| Formula | System | Theory | Remark | Segregation energy from layer 6 to the outermost layer, with the receiving site's Cl lost to the gas phase as ½ Cl2 (negative values favour segregation) [eV] |
|---|---|---|---|---|
| Cl-passivated Ge(110) | neutral Al atom on Ge's site, slab model with a 1.36 nm² lateral cell | r²SCAN+rVV10 | this method missed its lab check; includes a rearrangement of the surface; includes the strain of a crowded layer | 1.07 |
| Cl-passivated Ge(110) | neutral Se atom on Ge's site, slab model with a 1.36 nm² lateral cell | HSE06-D3(BJ)//r²SCAN+rVV10 | r2SCAN+rVV10 missed its lab check; includes the strain of a crowded layer; its electronic state is in doubt | -0.13 |